Computed values

α-cristobalite SiO₂(101) surface with 4.9 single silanol groups per nm², band of the bend of OH bonded to Si (mixed with the Si-O stretch of OH bonded to Si; motion of the slab's own bonds; the 3rd highest in wavenumber of 3 such; 2 modes per cell) at the reacting site before the step Hf-O-H* + HfCl4 → Hf-O-HfCl3* + HCl (earlier: HfCl4 binds at O-H and loses Cl as HCl, then H2O replaces the grafted group's Cl with OH, releasing HCl (three times)), 1.6 nm² cell by r2SCAN+rVV10 => share of the named motion in the band 52 %
(0001) surface of β-Si₃N₄ bearing 6.0 NH₂ and 6.0 NH per square nanometer, band of the antisymmetric Si-N stretch of NH2 bonded to two Si (mixed with the bend of NH bonded to two Si; 2 modes per cell) at the reacting site after the step N-MoF5* + NH3 → N-MoF4(NH2)* + HF (earlier: MoF6 binds at N-H and loses F as HF; one surface proton had also moved), 1.5 nm² cell by r2SCAN+rVV10 (remark: the product may have lower forms; less sure, as it couples to atoms that were held) => share of the named motion in the band 41 %